Relaxed structures from a DFT study of Ir on Si's site at the 30° Shockley partial in Si (Fd-3m)

They can include metastable forms and reference structures, such as a clean host or a free molecule. Learned potentials proposed many of the starting structures, and made any amorphous part.

The defect in the dipole's cell (IrSi575, net moment 0.7 μB), relaxed in r2SCAN:
576
Lattice="20.5541 -18.8822 0.9265 19.5229 18.8822 -0.7957 0 0 15.3992" pbc="T T T"
Si 11.99 9.034 -0.317
Si 27.57 9.817 -0.27
Si 16.498 5.891 -0.15
Si 25.384 6.671 -0.17
Si 25.362 9.02 -0.184
Si 14.227 9.825 -0.211
Si 14.247 12.198 -0.2
Si 16.551 3.534 -0.081
Si 23.228 3.529 -0.06
Si 23.174 5.882 -0.12
Si 18.724 6.669 -0.121
Si 18.705 9.027 -0.141
Si 20.929 9.807 -0.137
Si 20.938 12.164 -0.113
Si 23.158 12.949 -0.138
Si 16.494 12.961 -0.127
Si 16.548 15.321 -0.062
Si 23.194 15.306 -0.074
Si 21.02 2.741 -0.037
Si 18.793 16.109 -0.033
Si 12.382 -0.411 0.142
Si 18.923 -0.397 0.087
Si 14.554 0.39 0.072
Si 21.131 0.386 0.071
Si 12.423 -2.78 0.265
Si 25.749 -2.752 0.275
Si 28.086 -6.663 0.414
Si 10.289 -6.038 0.431
Si 10.285 -3.729 0.433
Si 30.32 -5.84 0.518
Si 30.323 -3.454 0.468
Si 8.049 -6.732 0.55
Si 5.879 -2.773 0.664
Si 32.59 -2.707 0.814
Si 5.956 -0.392 0.839
Si 3.793 0.411 0.927
Si 39.533 -0.404 1.041
Si 37.334 0.397 1.079
Si 32.794 -0.361 1.232
Si 4.064 2.765 1.155
Si 6.332 3.531 1.239
Si 6.376 5.896 1.318
Si 33.104 3.602 1.42
Si 33.126 5.939 1.472
Si 8.626 6.649 1.52
Si 30.892 2.868 1.645
Si 28.702 6.702 1.601
Si 28.688 9.042 1.626
Si 10.875 9.841 1.584
Si 9.189 -0.625 1.713
Si 10.951 2.695 1.681
Si 13.135 5.882 1.682
Si 15.353 9.038 1.728
Si 24.253 9.8 1.749
Si 13.174 3.518 1.765
Si 26.539 3.552 1.81
Si 19.842 5.882 1.814
Si 26.499 5.902 1.75
Si 15.365 6.674 1.757
Si 22.06 6.664 1.805
Si 22.036 9.018 1.786
Si 17.587 9.813 1.779
Si 24.253 12.149 1.77
Si 17.603 12.173 1.8
Si 19.834 12.955 1.819
Si 17.68 2.746 1.869
Si 24.343 2.746 1.872
Si 19.898 3.527 1.877
Si 19.885 15.313 1.886
Si 22.111 16.108 1.872
Si 15.601 -0.4 2.045
Si 22.249 -0.401 2.009
Si 28.807 -0.382 2.007
Si 11.248 0.368 2.038
Si 17.808 0.392 2.011
Si 24.442 0.392 1.993
Si 17.956 -16.119 2.08
Si 20.182 -15.322 2.066
Si 20.234 -12.965 2.144
Si 20.175 -3.537 2.121
Si 15.726 -2.755 2.131
Si 22.392 -2.755 2.133
Si 15.815 -12.164 2.196
Si 22.465 -12.18 2.164
Si 15.818 -9.814 2.226
Si 22.483 -9.82 2.197
Si 18.034 -9.03 2.19
Si 24.716 -9.042 2.247
Si 18.013 -6.676 2.181
Si 24.705 -6.68 2.23
Si 13.57 -5.91 2.24
Si 20.23 -5.892 2.174
Si 13.528 -3.556 2.192
Si 26.897 -3.53 2.238
Si 11.387 -9.074 2.342
Si 26.937 -5.893 2.311
Si 9.171 -2.885 2.324
Si 29.12 -2.709 2.324
Si 30.878 0.611 2.263
Si 29.2 -9.851 2.407
Si 11.375 -6.734 2.366
Si 31.449 -6.661 2.471
Si 6.943 -5.958 2.494
Si 6.962 -3.619 2.54
Si 33.696 -5.899 2.651
Si 33.74 -3.535 2.718
Si 7.258 0.366 2.69
Si 36.009 -2.771 2.801
Si 2.719 -0.405 2.84
Si 0.528 0.4 2.883
Si 36.283 -0.415 3.007
Si 34.114 0.384 3.079
Si 7.478 2.706 3.147
Si 34.195 2.762 3.292
Si 32.026 6.713 3.418
Si 9.748 3.434 3.537
Si 29.793 3.713 3.542
Si 9.752 5.825 3.479
Si 29.785 6.021 3.544
Si 11.991 9.031 3.536
Si 11.987 6.65 3.581
Si 14.23 9.815 3.645
Si 27.583 9.807 3.579
Si 14.318 2.738 3.732
Si 27.652 2.771 3.732
Si 16.492 5.889 3.701
Si 23.18 5.885 3.731
Si 18.72 6.667 3.73
Si 25.39 6.679 3.681
Si 18.703 9.026 3.708
Si 25.366 9.028 3.667
Si 20.928 9.809 3.713
Si 14.252 12.183 3.662
Si 20.942 12.167 3.735
Si 16.494 12.955 3.729
Si 23.166 12.953 3.71
Si 21.024 2.744 3.815
Si 16.543 3.529 3.772
Si 23.232 3.531 3.793
Si 16.55 15.315 3.8
Si 23.214 15.311 3.771
Si 18.789 16.107 3.824
Si 18.949 -0.394 3.937
Si 25.523 -0.399 3.949
Si 21.149 0.391 3.928
Si 27.696 0.404 3.9
Si 21.274 -16.115 3.983
Si 16.879 -15.317 4.029
Si 23.516 -15.321 4.013
Si 19.056 -2.749 4.036
Si 12.23 -0.429 4.048
Si 14.444 0.387 3.954
Si 16.914 -12.961 4.103
Si 23.574 -12.962 4.092
Si 19.133 -12.174 4.079
Si 19.144 -9.816 4.112
Si 21.367 -9.034 4.119
Si 21.349 -6.677 4.108
Si 16.902 -5.893 4.107
Si 23.575 -5.898 4.14
Si 16.848 -3.54 4.057
Si 23.524 -3.541 4.079
Si 12.417 -2.776 4.122
Si 25.744 -2.747 4.126
Si 25.817 -12.187 4.16
Si 12.507 -9.838 4.241
Si 25.843 -9.819 4.186
Si 14.712 -9.032 4.161
Si 14.692 -6.682 4.155
Si 28.083 -9.039 4.304
Si 28.092 -6.66 4.261
Si 10.246 -5.918 4.288
Si 10.226 -3.556 4.296
Si 30.342 -3.451 4.302
Si 8.046 -6.728 4.401
Si 30.33 -5.839 4.358
Si 5.919 -2.794 4.507
Si 32.632 -2.733 4.642
Si 6.134 -0.431 4.627
Si 3.926 0.392 4.73
Si 30.94 0.609 4.723
Si 39.508 -0.407 4.927
Si 33.002 -0.403 4.986
Si 37.321 0.397 4.981
Si 4.083 2.756 4.995
Si 6.346 3.521 5.072
Si 33.137 3.61 5.241
Si 6.384 5.889 5.16
Si 33.139 5.947 5.318
Si 30.936 2.863 5.369
Si 8.63 6.648 5.365
Si 10.874 9.845 5.433
Si 10.922 2.681 5.546
Si 13.125 5.872 5.537
Si 28.697 6.725 5.505
Si 28.687 9.059 5.502
Si 13.158 3.503 5.62
Si 26.5 5.901 5.603
Si 15.359 6.665 5.611
Si 15.352 9.03 5.584
Si 22.035 9.019 5.636
Si 17.587 9.807 5.63
Si 24.251 9.801 5.6
Si 24.248 12.149 5.625
Si 29.003 -0.351 5.736
Si 17.683 2.748 5.717
Si 24.348 2.745 5.726
Si 19.899 3.529 5.727
Si 26.546 3.549 5.656
Si 19.843 5.885 5.663
Si 22.061 6.665 5.654
Si 17.607 12.167 5.652
Si 19.838 12.953 5.668
Si 19.894 15.311 5.733
Si 22.122 16.108 5.715
Si 17.83 0.395 5.843
Si 17.957 -16.116 5.939
Si 20.183 -15.317 5.922
Si 15.633 -0.399 5.857
Si 22.253 -0.399 5.879
Si 24.452 0.392 5.87
Si 20.236 -12.959 5.998
Si 15.826 -12.156 6.043
Si 22.465 -12.172 6.017
Si 22.487 -9.812 6.048
Si 18.038 -9.025 6.042
Si 18.014 -6.672 6.035
Si 20.231 -5.89 6.027
Si 13.535 -3.556 6.042
Si 20.177 -3.534 5.974
Si 15.732 -2.754 5.974
Si 22.394 -2.753 5.986
Si 11.092 0.349 5.988
Si 15.823 -9.807 6.077
Si 24.721 -9.032 6.099
Si 24.717 -6.668 6.078
Si 13.576 -5.909 6.084
Si 26.923 -3.508 6.08
Si 11.388 -9.068 6.17
Si 11.379 -6.732 6.169
Si 26.951 -5.877 6.157
Si 29.16 -2.687 6.154
Si 29.201 -9.852 6.255
Si 31.445 -6.654 6.323
Si 9.145 -2.875 6.302
Si 6.938 -5.964 6.351
Si 6.944 -3.625 6.42
Si 33.694 -5.901 6.507
Si 33.738 -3.537 6.58
Si 2.784 -0.404 6.642
Si 7.092 0.394 6.644
Si 36 -2.766 6.657
Si 0.593 0.4 6.7
Si 36.198 -0.403 6.888
Si 9.143 -0.622 6.957
Si 34.007 0.421 6.968
Si 7.448 2.725 7.018
Si 34.169 2.782 7.15
Si 9.745 5.832 7.333
Si 32.032 6.716 7.265
Si 9.732 3.444 7.393
Si 29.862 3.552 7.371
Si 29.832 5.907 7.382
Si 11.982 6.655 7.432
Si 11.989 9.036 7.386
Si 27.571 9.816 7.438
Si 25.384 6.675 7.53
Si 25.361 9.022 7.515
Si 14.229 9.819 7.497
Si 14.251 12.188 7.517
Si 14.33 2.738 7.579
Si 27.672 2.768 7.572
Si 16.55 3.535 7.622
Si 23.23 3.527 7.643
Si 16.497 5.892 7.552
Si 23.175 5.882 7.582
Si 18.723 6.67 7.581
Si 18.704 9.028 7.561
Si 20.928 9.808 7.565
Si 20.937 12.166 7.589
Si 16.496 12.956 7.576
Si 23.157 12.95 7.564
Si 16.555 15.315 7.647
Si 23.193 15.307 7.628
Si 27.877 0.424 7.681
Si 21.021 2.742 7.664
Si 18.799 16.108 7.671
Si 21.29 -16.115 7.829
Si 12.379 -0.412 7.843
Si 18.929 -0.394 7.798
Si 25.66 -0.389 7.767
Si 14.55 0.39 7.774
Si 21.141 0.388 7.791
Si 16.866 -15.316 7.883
Si 23.529 -15.322 7.854
Si 23.581 -12.962 7.937
Si 19.133 -12.172 7.931
Si 16.844 -3.535 7.909
Si 23.54 -3.53 7.925
Si 19.054 -2.748 7.889
Si 16.912 -12.959 7.956
Si 25.823 -12.191 8.005
Si 19.147 -9.814 7.963
Si 25.846 -9.821 8.033
Si 14.708 -9.033 8.012
Si 21.371 -9.03 7.97
Si 14.684 -6.683 8.008
Si 21.358 -6.671 7.957
Si 16.895 -5.89 7.959
Si 23.585 -5.889 7.988
Si 12.423 -2.78 7.966
Si 25.768 -2.742 7.97
Si 12.494 -9.821 8.09
Si 28.092 -6.656 8.11
Si 10.289 -6.038 8.133
Si 10.284 -3.729 8.134
Si 28.084 -9.037 8.152
Si 30.326 -5.827 8.21
Si 30.337 -3.435 8.157
Si 8.049 -6.733 8.254
Si 5.878 -2.774 8.365
Si 32.617 -2.717 8.496
Si 5.953 -0.392 8.541
Si 3.789 0.411 8.63
Si 39.566 -0.407 8.745
Si 37.379 0.396 8.79
Si 32.899 -0.381 8.869
Si 4.064 2.765 8.856
Si 6.332 3.532 8.939
Si 6.377 5.897 9.018
Si 33.122 3.61 9.116
Si 33.138 5.945 9.17
Si 8.626 6.652 9.22
Si 30.921 2.855 9.325
Si 28.712 6.695 9.321
Si 28.692 9.038 9.335
Si 10.873 9.853 9.284
Si 9.186 -0.625 9.413
Si 10.949 2.695 9.381
Si 13.134 5.883 9.383
Si 26.507 5.899 9.441
Si 15.353 9.037 9.436
Si 13.173 3.519 9.465
Si 26.551 3.55 9.497
Si 19.842 5.883 9.515
Si 15.364 6.673 9.461
Si 22.06 6.664 9.506
Si 22.037 9.018 9.487
Si 17.586 9.814 9.481
Si 24.253 9.799 9.45
Si 24.253 12.149 9.471
Si 17.602 12.174 9.506
Si 19.833 12.956 9.522
Si 17.681 2.746 9.569
Si 24.359 2.743 9.566
Si 19.899 3.527 9.577
Si 19.884 15.314 9.592
Si 22.111 16.108 9.575
Si 15.599 -0.4 9.747
Si 22.313 -0.393 9.71
Si 28.924 -0.357 9.683
Si 11.245 0.368 9.738
Si 17.805 0.392 9.713
Si 24.537 0.392 9.696
Si 17.964 -16.118 9.783
Si 20.188 -15.32 9.767
Si 20.239 -12.962 9.846
Si 20.187 -3.53 9.821
Si 15.726 -2.754 9.832
Si 22.408 -2.748 9.832
Si 15.824 -12.157 9.896
Si 22.468 -12.177 9.865
Si 15.824 -9.808 9.926
Si 22.487 -9.816 9.898
Si 18.04 -9.024 9.891
Si 24.72 -9.036 9.947
Si 18.019 -6.67 9.881
Si 24.713 -6.673 9.929
Si 13.571 -5.909 9.942
Si 20.238 -5.886 9.874
Si 13.528 -3.555 9.893
Si 26.915 -3.521 9.932
Si 31.03 0.599 9.88
Si 11.388 -9.072 10.046
Si 26.945 -5.885 10.009
Si 9.17 -2.885 10.025
Si 29.138 -2.694 10.02
Si 29.2 -9.846 10.107
Si 11.375 -6.733 10.069
Si 31.444 -6.644 10.175
Si 6.943 -5.959 10.196
Si 6.961 -3.619 10.241
Si 33.691 -5.882 10.359
Si 33.727 -3.512 10.431
Si 7.256 0.366 10.391
Si 36.006 -2.767 10.502
Si 2.718 -0.404 10.549
Si 0.527 0.4 10.597
Si 36.312 -0.418 10.705
Si 34.146 0.373 10.764
Si 7.477 2.707 10.847
Si 34.193 2.745 10.989
Si 32.027 6.703 11.118
Si 9.747 3.435 11.236
Si 9.752 5.827 11.178
Si 11.989 9.036 11.235
Si 29.826 3.652 11.263
Si 29.803 5.975 11.252
Si 11.986 6.654 11.28
Si 14.226 9.824 11.348
Si 27.584 9.803 11.283
Si 14.318 2.738 11.431
Si 27.656 2.791 11.42
Si 16.493 5.888 11.402
Si 23.184 5.881 11.428
Si 18.72 6.667 11.43
Si 25.396 6.671 11.377
Si 18.704 9.026 11.409
Si 25.369 9.022 11.364
Si 20.929 9.808 11.413
Si 14.244 12.196 11.367
Si 20.943 12.167 11.436
Si 16.488 12.961 11.432
Si 23.166 12.952 11.411
Si 21.031 2.743 11.511
Si 16.543 3.529 11.472
Si 23.241 3.526 11.487
Si 16.54 15.322 11.505
Si 23.215 15.31 11.472
Si 18.782 16.109 11.528
Si 18.962 -0.395 11.628
Si 21.169 0.389 11.613
Si 27.863 0.454 11.629
Si 21.274 -16.114 11.687
Si 16.871 -15.319 11.728
Si 23.516 -15.321 11.714
Si 19.059 -2.75 11.734
Si 12.228 -0.429 11.747
Si 25.653 -0.381 11.664
Si 14.441 0.387 11.653
Si 16.913 -12.964 11.805
Si 23.575 -12.961 11.793
Si 19.133 -12.173 11.78
Si 19.146 -9.815 11.813
Si 21.37 -9.029 11.819
Si 21.357 -6.67 11.808
Si 16.903 -5.894 11.806
Si 23.585 -5.888 11.839
Si 16.85 -3.54 11.756
Si 23.544 -3.527 11.778
Si 12.416 -2.776 11.823
Si 25.774 -2.737 11.828
Si 25.817 -12.186 11.86
Si 12.508 -9.846 11.942
Si 25.843 -9.818 11.886
Si 14.711 -9.036 11.861
Si 14.693 -6.685 11.855
Si 28.081 -9.036 12.004
Si 28.089 -6.656 11.962
Si 10.245 -5.918 11.989
Si 10.226 -3.557 11.997
Si 30.325 -3.432 12.015
Si 8.047 -6.731 12.103
Si 30.319 -5.823 12.064
Si 5.919 -2.792 12.207
Si 32.582 -2.647 12.322
Si 6.134 -0.43 12.329
Ir 30.681 0.463 12.268
Si 3.926 0.393 12.435
Si 39.489 -0.405 12.641
Si 32.818 -0.25 12.598
Si 37.294 0.399 12.697
Si 4.083 2.757 12.696
Si 6.346 3.522 12.773
Si 33.064 3.526 12.937
Si 6.385 5.89 12.859
Si 33.105 5.885 13.015
Si 30.889 2.604 13.072
Si 8.63 6.649 13.065
Si 10.873 9.85 13.133
Si 10.923 2.682 13.245
Si 13.125 5.872 13.235
Si 28.705 6.703 13.202
Si 28.69 9.043 13.201
Si 13.158 3.504 13.319
Si 26.502 5.896 13.302
Si 15.359 6.666 13.31
Si 15.351 9.031 13.281
Si 22.037 9.017 13.334
Si 17.586 9.809 13.329
Si 24.253 9.797 13.298
Si 24.249 12.146 13.324
Si 17.685 2.746 13.414
Si 24.351 2.745 13.425
Si 19.902 3.528 13.422
Si 26.548 3.545 13.356
Si 19.845 5.883 13.361
Si 22.062 6.663 13.35
Si 17.606 12.169 13.35
Si 19.837 12.954 13.367
Si 19.892 15.312 13.432
Si 22.121 16.108 13.414
Si 17.831 0.393 13.531
Si 24.472 0.39 13.547
Si 17.947 -16.115 13.64
Si 20.176 -15.318 13.624
Si 15.634 -0.4 13.55
Si 22.267 -0.401 13.562
Si 20.233 -12.961 13.698
Si 15.797 -12.191 13.742
Si 22.463 -12.173 13.717
Si 22.486 -9.813 13.748
Si 18.027 -9.039 13.742
Si 18.009 -6.682 13.734
Si 20.228 -5.895 13.725
Si 13.534 -3.559 13.74
Si 20.177 -3.538 13.671
Si 15.732 -2.755 13.672
Si 22.396 -2.755 13.681
Si 29.024 -0.302 13.674
Si 11.093 0.349 13.687
Si 15.809 -9.833 13.775
Si 24.72 -9.032 13.798
Si 24.715 -6.668 13.78
Si 13.575 -5.912 13.783
Si 26.924 -3.508 13.791
Si 11.388 -9.075 13.869
Si 11.379 -6.737 13.869
Si 26.95 -5.877 13.861
Si 29.155 -2.67 13.887
Si 29.201 -9.849 13.954
Si 31.439 -6.648 14.021
Si 6.937 -5.962 14.049
Si 9.145 -2.875 14.002
Si 6.944 -3.624 14.119
Si 33.677 -5.862 14.199
Si 33.702 -3.481 14.263
Si 2.777 -0.404 14.345
Si 7.096 0.395 14.343
Si 35.976 -2.752 14.356
Si 0.583 0.399 14.405
Si 36.103 -0.386 14.585
Si 9.145 -0.622 14.656
Si 33.874 0.433 14.657
Si 7.449 2.725 14.717
Si 34.145 2.779 14.852
Si 29.86 3.492 15.048
Si 9.745 5.833 15.032
Si 32.018 6.693 14.96
Si 9.733 3.444 15.092
Si 29.825 5.865 15.079
Si 11.983 6.654 15.13
Si 14.331 2.738 15.277
Si 27.651 2.769 15.291
Si 21.286 -16.115 15.528
Si 25.567 -0.404 15.494
Si 27.745 0.422 15.459
Si 16.848 -15.323 15.583
Si 23.526 -15.323 15.553
Si 23.579 -12.964 15.636
Si 19.123 -12.178 15.63
Si 16.841 -3.54 15.607
Si 23.526 -3.541 15.627
Si 19.05 -2.752 15.584
Si 16.901 -12.967 15.654
Si 25.822 -12.193 15.705
Si 19.141 -9.821 15.662
Si 25.843 -9.824 15.733
Si 14.701 -9.045 15.709
Si 21.365 -9.036 15.669
Si 14.68 -6.692 15.706
Si 21.35 -6.678 15.657
Si 16.891 -5.896 15.657
Si 23.576 -5.898 15.688
Si 12.489 -9.838 15.787
Si 28.082 -9.042 15.853
